Calculations on a Ga atom (bonded to 4 O; 3.10 Å from the defect) at an O vacancy with one H 3.2 Å away (charge -1; as H on metal; the missing O was bonded to 3 Ga; the metals nearest to the vacant site are Ga at 1.6 Å, In at 1.8 Å, Ga at 2.1 Å, Ga at 3.1 Å and Ga at 3.4 Å) in amorphous In-Ga mixed oxide with a molar In-to-Ga ratio of 1:5 with r2SCAN (remark: such values missed their lab check; a learned potential made the glass; metals trap two of the electrons, and in HSE06 such forms are almost never as stable as charge +1; the sign means little, as η is near 1) yield a quadrupole coupling C_Q of ⁷¹Ga of 22.8 MHz and a field-gradient asymmetry η of 0.96.
Calculations on a Ga atom (bonded to 4 O; 3.76 Å from the defect) at interstitial H (charge +1; as a hydroxyl; nearest metals Zn at 2.5 Å, Ga at 2.6 Å, In at 2.6 Å, Ga at 2.8 Å and Ga at 2.8 Å) in amorphous In-Ga-Zn oxide (In:Ga:Zn = 1:4:1) with LAK on r²SCAN geometries (remark: such values missed their lab check; a learned potential made the glass; includes a lasting rearrangement of the glass) yield a quadrupole coupling C_Q of ⁷¹Ga of 23.3 MHz.
Calculations on a Ga atom (bonded to 4 O at 1.81 to 1.87 Å) in amorphous indium gallium zinc oxide with an atomic ratio of In:Ga:Zn = 10:1:1 (pristine, quenched model 5) with r²SCAN with semicore states (remark: such values missed their lab check; a learned potential made the glass) yield a quadrupole coupling C_Q of ⁷¹Ga of -9.2 MHz.
Calculations on a Ga atom (bonded to 4 O at 1.81 to 1.87 Å) in amorphous Ga-Zn mixed oxide with a molar Ga-to-Zn ratio of 1:1 (pristine, quenched model 5) with r²SCAN with semicore states (remark: such values missed their lab check; a learned potential made the glass) yield a quadrupole coupling C_Q of ⁷¹Ga of 17.4 MHz.